DFT results

According to DD-PBE0 on HSE06 geometries, a defect pair of substitutional aluminum on the hafnium site and substitutional carbon on the oxygen site in ordered Hf$_{0.5}$Zr$_{0.5}$O$_{2}$ (Pc, no. 7) (polar orthorhombic phase, Hf and Zr in alternate (001) planes, charge 0, spin 1/2, on the O site with 2 Hf and 1 Zr at a mean 2.11 Å, about C1 symmetry, nucleus: O with 2 Zr at 2.03 to 2.15 Å and 1 Hf at 2.07 Å, 2.74 Å from the atom with the most spin) has a ¹⁷O isotropic hyperfine coupling constant of -10.5 MHz, an anisotropic part b of the ¹⁷O hyperfine interaction (A∥ = a$_{iso}$ + 2b) of -4.52 MHz, a ¹⁷O quadrupole coupling constant of 1.41 MHz and a spin-up minus spin-down electron count in the atom's Voronoi cell of 0.030 electrons.